According to hybrid DFT (HSE06), a Si vacancy decorated with 3 H near the a-SiO2/a-InGaZnO4 heterointerface (1.8 Å into the a-SiO2 from interface 1) (remark: one site in one model; includes a wider rearrangement of the stack; an unsure charge correction; not checked against measurements) has a H binding energy, positive when bound, referenced to 3 separate H_i 4.1 Å into a-SiO2, EF at the CBM of a-InGaZnO4 of 6.24 eV.